{"formula": "rock-salt RbBr", "sg": "Fm-3m", "case": "(110) surface, 14.5 Å film", "xc": "PBEsol", "CBM depth below vacuum [eV]": 1.70}
{"formula": "LiAgO", "sg": "#139", "xc": "PBEsol", "remark": "doubtful: it includes the strain energy of another functional's geometry", "E_form [eV per atom]": -1.05}